Simulation summary

Compound; Case; Theory; Remark; Result
amorphous In-Ga-Zn oxide (In:Ga:Zn = 5:1:3); "O atom (neighbours In at 2.05 Å (which has 5 O), Zn at 2.05 Å (4 O), Zn at 2.06 Å (4 O), In at 2.16 Å (5 O); 2.5 Å from the defect) at an O vacancy (charge +2; the missing O was bonded to 2 In and 2 Zn; nearest metals In at 2.3 Å, In at 2.5 Å, Zn at 2.5 Å, Zn at 2.7 Å and Zn at 2.8 Å)"; r2SCAN meta-GGA; "not checked against measurements; a learned potential made the glass; includes a lasting rearrangement of the glass; without the cell's charged background, about 0.2 eV higher per unit of positive charge; with the core hole its sign may differ"; "initial-state ΔBE(O 1s) vs. the O mean in the defect-free film 0.95 eV; initial-state O 1s core-level shift (CLS) from the same atom's binding energy in the pristine structure 1.33 eV"
amorphous Ga-Zn-O with Ga:Zn = 2:1; "O atom (bonded to 2 Ga and 1 Zn; 3.14 Å from the defect) at an O vacancy holding one H (charge +1; as H on metal; the missing O was bonded to 2 Ga and 1 Zn; nearest metals Ga at 1.6 Å, Zn at 2.4 Å, Ga at 2.4 Å, Ga at 3.1 Å and Ga at 3.1 Å)"; r2SCAN meta-GGA; "not checked against measurements; a learned potential made the glass; without the cell's charged background, about 0.2 eV higher per unit of positive charge; with the core hole its sign may differ"; "initial-state ΔBE(O 1s) vs. the O mean in the defect-free film -0.46 eV; initial-state O 1s core-level shift (CLS) from the same atom's binding energy in the pristine structure 0.18 eV"
amorphous In-Ga-Zn oxide (In:Ga:Zn = 4:1:1); O atom (neighbours Zn at 1.99 Å (which has 4 O), In at 2.14 Å (5 O), In at 2.23 Å (6 O), In at 2.34 Å (6 O)), defect-free, quenched sample 6; r2SCAN meta-GGA; "not checked against measurements; a learned potential made the glass"; initial-state ΔBE(O 1s) vs. the O mean in the defect-free film 0.22 eV
amorphous In-Zn-O with In:Zn = 1:5; "O atom (bonded to 4 Zn; 3.01 Å from the defect) at interstitial H (charge -1; as H on metal; nearest metals Zn at 1.6 Å, Zn at 1.7 Å, Zn at 2.9 Å, Zn at 3.2 Å and Zn at 3.2 Å)"; r2SCAN meta-GGA; "not checked against measurements; a learned potential made the glass; usually not the lowest form at this charge; includes a lasting rearrangement of the glass; without the cell's charged background, about 0.2 eV higher per unit of positive charge; with the core hole its sign may differ"; "initial-state ΔBE(O 1s) vs. the O mean in the defect-free film 0.01 eV; initial-state O 1s core-level shift (CLS) from the same atom's binding energy in the pristine structure 0.18 eV"
amorphous In-Ga-Zn oxide (In:Ga:Zn = 2:1:2); "O atom (bonded to 1 In and 2 Ga; 3.24 Å from the defect) at an O vacancy (charge +2; the missing O was bonded to 2 In, 1 Ga and 1 Zn; nearest metals Ga at 1.6 Å, Zn at 1.9 Å, In at 2.5 Å, In at 2.7 Å and In at 3.3 Å)"; r2SCAN meta-GGA; "not checked against measurements; a learned potential made the glass; includes a lasting rearrangement of the glass; without the cell's charged background, about 0.2 eV higher per unit of positive charge; with the core hole its sign may differ"; "initial-state ΔBE(O 1s) vs. the O mean in the defect-free film 0.31 eV; initial-state O 1s core-level shift (CLS) from the same atom's binding energy in the pristine structure 0.07 eV"
amorphous In-Zn-O with In:Zn = 5:1; "O atom (bonded to 4 In; 3.77 Å from the defect) at interstitial H (charge -1; as H on metal; nearest metals In at 1.7 Å, In at 2.5 Å, In at 3.1 Å, In at 3.3 Å and In at 3.4 Å)"; r2SCAN meta-GGA; "not checked against measurements; a learned potential made the glass; usually not the lowest form at this charge; includes a lasting rearrangement of the glass; without the cell's charged background, about 0.2 eV higher per unit of positive charge; with the core hole its sign may differ"; "initial-state ΔBE(O 1s) vs. the O mean in the defect-free film -0.11 eV; initial-state O 1s core-level shift (CLS) from the same atom's binding energy in the pristine structure -0.05 eV"
In-Ga-Zn oxide (amorphous, 5:1:6 metal atomic ratio); "O atom (bonded to 2 In and 1 Ga; 2.99 Å from the defect) at an O vacancy with one H 3.2 Å away (charge -1; as H on metal; the missing O was bonded to 1 In, 1 Ga and 1 Zn; the metals nearest to the vacant site are In at 1.7 Å, In at 2.0 Å, In at 2.3 Å, Zn at 2.3 Å and Zn at 3.7 Å)"; r2SCAN meta-GGA; "not checked against measurements; a learned potential made the glass; the structure isn't a minimum in HSE06; metals trap two of the electrons, and in HSE06 such forms are almost never as stable as charge +1; without the cell's charged background, about 0.2 eV higher per unit of positive charge; with the core hole its sign may differ"; "initial-state ΔBE(O 1s) vs. the O mean in the defect-free film -0.17 eV; initial-state O 1s core-level shift (CLS) from the same atom's binding energy in the pristine structure -0.06 eV"
amorphous In-Ga-Zn oxide (In:Ga:Zn = 1:4:1); "O atom (bonded to 3 Ga; 3.36 Å from the defect) at interstitial H (charge +1; as a hydroxyl; nearest metals Zn at 2.5 Å, Ga at 2.5 Å, Ga at 2.6 Å, Zn at 2.6 Å and Ga at 2.7 Å)"; r2SCAN meta-GGA; "not checked against measurements; a learned potential made the glass; without the cell's charged background, about 0.2 eV higher per unit of positive charge; with the core hole its sign may differ"; "initial-state ΔBE(O 1s) vs. the O mean in the defect-free film 0.52 eV; initial-state O 1s core-level shift (CLS) from the same atom's binding energy in the pristine structure 0.22 eV"
amorphous Ga-Zn oxide (Ga:Zn = 5:1); "O atom (bonded to 2 Ga and 1 Zn; 2.63 Å from the defect) at an O vacancy (charge 0; the missing O was bonded to 2 Ga and 1 Zn; nearest metals Ga at 1.4 Å, Ga at 1.6 Å, Zn at 2.3 Å, Ga at 2.8 Å and Ga at 3.2 Å)"; r2SCAN meta-GGA; "not checked against measurements; a learned potential made the glass; with the core hole its sign may differ"; "initial-state ΔBE(O 1s) vs. the O mean in the defect-free film -0.04 eV; initial-state O 1s core-level shift (CLS) from the same atom's binding energy in the pristine structure 0.01 eV"
amorphous In-Ga oxide (In:Ga = 1:1); "O atom (bonded to 1 In and 2 Ga; 2.36 Å from the defect) at an O vacancy with one H 2.1 Å away (charge -1; as H on metal; the missing O was bonded to 1 In and 2 Ga; the metals nearest to the vacant site are Ga at 1.4 Å, In at 1.7 Å, Ga at 2.5 Å, Ga at 3.4 Å and Ga at 3.4 Å)"; r2SCAN meta-GGA; "not checked against measurements; a learned potential made the glass; the structure isn't a minimum in HSE06; metals trap two of the electrons, and in HSE06 such forms are almost never as stable as charge +1; without the cell's charged background, about 0.2 eV higher per unit of positive charge; with the core hole its sign may differ"; "initial-state ΔBE(O 1s) vs. the O mean in the defect-free film -0.42 eV; initial-state O 1s core-level shift (CLS) from the same atom's binding energy in the pristine structure -0.58 eV"
amorphous In-Ga-O with In:Ga = 2:1; "O atom (bonded to 4 In; 2.36 Å from the defect) at an O vacancy (charge 0; the missing O was bonded to 3 In; nearest metals In at 1.7 Å, In at 2.0 Å, In at 2.2 Å, In at 3.2 Å and In at 3.3 Å)"; r2SCAN meta-GGA; "not checked against measurements; a learned potential made the glass; with the core hole its sign may differ"; "initial-state ΔBE(O 1s) vs. the O mean in the defect-free film 0.50 eV; initial-state O 1s core-level shift (CLS) from the same atom's binding energy in the pristine structure 0.50 eV"
amorphous In-Ga-O with In:Ga = 1:2; "O atom (bonded to 1 In and 2 Ga; 2.61 Å from the defect) at interstitial H (charge -1; as H on metal; nearest metals Ga at 1.6 Å, Ga at 2.2 Å, Ga at 2.6 Å, In at 2.8 Å and Ga at 3.1 Å)"; r2SCAN meta-GGA; "not checked against measurements; a learned potential made the glass; usually not the lowest form at this charge; without the cell's charged background, about 0.2 eV higher per unit of positive charge; with the core hole its sign may differ"; "initial-state ΔBE(O 1s) vs. the O mean in the defect-free film -0.70 eV; initial-state O 1s core-level shift (CLS) from the same atom's binding energy in the pristine structure -0.08 eV"
amorphous InGaZnO4 (cooled at 270 K/ps); "O atom (bonded to 1 In and 2 Ga; 3.73 Å from the defect) at an O vacancy (charge +2; the missing O was bonded to 1 In and 2 Ga; nearest metals Ga at 2.0 Å, In at 2.1 Å, In at 2.8 Å, Ga at 3.0 Å and Ga at 3.1 Å)"; r2SCAN meta-GGA; "not checked against measurements; a learned potential made the glass; without the cell's charged background, about 0.2 eV higher per unit of positive charge; with the core hole its sign may differ"; "initial-state ΔBE(O 1s) vs. the O mean in the defect-free film 0.44 eV; initial-state O 1s core-level shift (CLS) from the same atom's binding energy in the pristine structure 0.02 eV"
amorphous In-Ga-O with In:Ga = 1:5; "O atom (bonded to 3 Ga; 2.55 Å from the defect) at an O vacancy holding one H (charge -1; as H on metal; the missing O was bonded to 3 Ga; nearest metals Ga at 1.7 Å, Ga at 1.8 Å, Ga at 2.2 Å, In at 3.2 Å and Ga at 3.4 Å)"; r2SCAN meta-GGA; "not checked against measurements; a learned potential made the glass; metals trap two of the electrons, and in HSE06 such forms are almost never as stable as charge +1; without the cell's charged background, about 0.2 eV higher per unit of positive charge; with the core hole its sign may differ"; "initial-state ΔBE(O 1s) vs. the O mean in the defect-free film 0.51 eV; initial-state O 1s core-level shift (CLS) from the same atom's binding energy in the pristine structure -0.05 eV"
In-Ga-Zn oxide (amorphous, 2:1:3 metal atomic ratio); "O atom (bonded to 1 In, 1 Ga and 1 Zn; 3.99 Å from the defect) at two interstitial H from a split H2 (charge 0; as one H on metal and a hydroxyl; the metals nearest to either H are Zn at 1.7 Å, Zn at 1.8 Å, Zn at 2.2 Å, In at 2.6 Å and In at 2.8 Å)"; r2SCAN meta-GGA; "not checked against measurements; a learned potential made the glass; with the core hole its sign may differ"; "initial-state ΔBE(O 1s) vs. the O mean in the defect-free film -0.23 eV; initial-state O 1s core-level shift (CLS) from the same atom's binding energy in the pristine structure 0.00 eV"
amorphous In-Zn-O with In:Zn = 1:2; "O atom (bonded to 2 In and 2 Zn; 3.41 Å from the defect) at an O vacancy with one H 2.9 Å away (charge -1; as H on metal; the missing O was bonded to 4 Zn; the metals nearest to the vacant site are Zn at 1.5 Å, Zn at 1.6 Å, Zn at 1.8 Å, Zn at 2.3 Å and Zn at 3.2 Å)"; r2SCAN meta-GGA; "not checked against measurements; a learned potential made the glass; it may ionize in a larger cell; metals trap two of the electrons, and in HSE06 such forms are almost never as stable as charge +1; without the cell's charged background, about 0.2 eV higher per unit of positive charge; with the core hole its sign may differ"; "initial-state ΔBE(O 1s) vs. the O mean in the defect-free film -0.17 eV; initial-state O 1s core-level shift (CLS) from the same atom's binding energy in the pristine structure -0.14 eV"
In-Ga-Zn oxide (amorphous, 1:3:6 metal atomic ratio); "O atom (bonded to 1 Ga and 2 Zn; 3.93 Å from the defect) at interstitial H (charge -1; as a hydroxyl; nearest metals Zn at 2.4 Å, Ga at 2.4 Å, Ga at 2.6 Å, Ga at 2.8 Å and Zn at 3.1 Å)"; r2SCAN meta-GGA; "not checked against measurements; a learned potential made the glass; metals trap two of the electrons, and in HSE06 such forms are almost never as stable as charge +1; without the cell's charged background, about 0.2 eV higher per unit of positive charge; with the core hole its sign may differ"; "initial-state ΔBE(O 1s) vs. the O mean in the defect-free film -0.08 eV; initial-state O 1s core-level shift (CLS) from the same atom's binding energy in the pristine structure 0.07 eV"
In-Ga-Zn oxide (amorphous, 2:3:1 metal atomic ratio); "O atom (bonded to 3 Ga; 1.94 Å from the defect) at interstitial H (charge +1; as a hydroxyl; nearest metals Ga at 2.4 Å, Ga at 2.6 Å, In at 2.7 Å, Ga at 2.8 Å and Ga at 3.0 Å)"; r2SCAN meta-GGA; "not checked against measurements; a learned potential made the glass; without the cell's charged background, about 0.2 eV higher per unit of positive charge; with the core hole its sign may differ"; "initial-state ΔBE(O 1s) vs. the O mean in the defect-free film 0.72 eV; initial-state O 1s core-level shift (CLS) from the same atom's binding energy in the pristine structure 0.20 eV"
In-Ga-Zn oxide (amorphous, 1:1:2 metal atomic ratio); "O atom (bonded to 2 In and 2 Zn; 3.10 Å from the defect) at an O vacancy holding two H (charge +2; as one H on metal and a hydroxyl; the missing O was bonded to 2 In and 2 Zn; nearest metals Zn at 1.9 Å, In at 2.2 Å, In at 2.5 Å, Zn at 2.6 Å and Ga at 3.3 Å)"; r2SCAN meta-GGA; "not checked against measurements; a learned potential made the glass; without the cell's charged background, about 0.2 eV higher per unit of positive charge; with the core hole its sign may differ"; "initial-state ΔBE(O 1s) vs. the O mean in the defect-free film 0.01 eV; initial-state O 1s core-level shift (CLS) from the same atom's binding energy in the pristine structure 0.05 eV"
amorphous Ga-Zn-O with Ga:Zn = 1:2; "O atom (bonded to 1 Ga and 3 Zn; 3.37 Å from the defect) at an O vacancy (charge +2; the missing O was bonded to 4 Zn; nearest metals Zn at 2.2 Å, Zn at 2.6 Å, Zn at 2.8 Å, Ga at 3.1 Å and Zn at 3.3 Å)"; r2SCAN meta-GGA; "not checked against measurements; a learned potential made the glass; includes a lasting rearrangement of the glass; without the cell's charged background, about 0.2 eV higher per unit of positive charge; with the core hole its sign may differ"; "initial-state ΔBE(O 1s) vs. the O mean in the defect-free film -0.02 eV; initial-state O 1s core-level shift (CLS) from the same atom's binding energy in the pristine structure 0.12 eV"
amorphous In-Zn oxide (In:Zn = 2:1); "O atom (bonded to 3 In and 1 Zn; 3.16 Å from the defect) at an O vacancy holding two H (charge 0; as two H on metals; the missing O was bonded to 1 In and 2 Zn; nearest metals Zn at 2.0 Å, In at 2.1 Å, Zn at 2.3 Å, In at 3.4 Å and In at 3.4 Å)"; r2SCAN meta-GGA; "not checked against measurements; a learned potential made the glass; with the core hole its sign may differ"; "initial-state ΔBE(O 1s) vs. the O mean in the defect-free film 0.14 eV; initial-state O 1s core-level shift (CLS) from the same atom's binding energy in the pristine structure -0.09 eV"
amorphous In-Ga-Zn oxide (In:Ga:Zn = 3:2:1); "O atom (bonded to 2 Ga and 1 Zn; 3.67 Å from the defect) at interstitial H (charge +1; as a hydroxyl; nearest metals Ga at 2.4 Å, Zn at 2.5 Å, Ga at 2.8 Å, Zn at 2.9 Å and Ga at 3.1 Å)"; r2SCAN meta-GGA; "not checked against measurements; a learned potential made the glass; without the cell's charged background, about 0.2 eV higher per unit of positive charge; with the core hole its sign may differ"; "initial-state ΔBE(O 1s) vs. the O mean in the defect-free film -0.40 eV; initial-state O 1s core-level shift (CLS) from the same atom's binding energy in the pristine structure 0.14 eV"
amorphous In-Zn oxide (In:Zn = 1:3); O atom (neighbours Zn at 1.90 Å (which has 4 O), Zn at 1.91 Å (4 O), Zn at 1.96 Å (4 O), In at 2.17 Å (6 O)), defect-free, quenched sample 5; r2SCAN meta-GGA; "not checked against measurements; a learned potential made the glass"; initial-state ΔBE(O 1s) vs. the O mean in the defect-free film 0.37 eV
amorphous Ga-Zn-O with Ga:Zn = 1:5; "O atom (bonded to 4 Zn; 3.55 Å from the defect) at an O vacancy (charge 0; the missing O was bonded to 1 Ga and 3 Zn; nearest metals Zn at 1.6 Å, Ga at 1.6 Å, Zn at 2.4 Å, Zn at 2.4 Å and Ga at 3.2 Å)"; r2SCAN meta-GGA; "not checked against measurements; a learned potential made the glass; with the core hole its sign may differ"; "initial-state ΔBE(O 1s) vs. the O mean in the defect-free film 0.17 eV; initial-state O 1s core-level shift (CLS) from the same atom's binding energy in the pristine structure -0.22 eV"